First-principles data

When Nb2NiSe2S4 (space group No. 12) is calculated with r²SCAN+rVV10 (remark: has imaginary modes), the most negative vibrational frequency of the lattice is -22 1/cm.

We ran r2SCAN meta-GGA on MgNb3O8 (space group No. 8) (remark: has imaginary modes) and found that its most negative vibrational frequency of the lattice is -78 1/cm.

We ran r²SCAN+U on Ca3Mn2O7 (space group I4/mmm) (remark: has imaginary modes) and found that its most negative vibrational frequency of the lattice is -163 1/cm, its maximum phonon frequency is 875 1/cm and its highest LO phonon frequency at Γ is 813 1/cm.

When BaCuPdF6 (space group No. 5) is calculated with r2SCAN meta-GGA (remark: has imaginary modes), the most negative vibrational frequency of the lattice is -33 1/cm, the maximum phonon frequency is 489 1/cm and the highest LO phonon frequency at Γ is 489 1/cm.